Calculated properties

Compound  Space group  Functional  Theoretical bandgap [eV]
BaMg2H6  P4/mmm  PBE0  4.18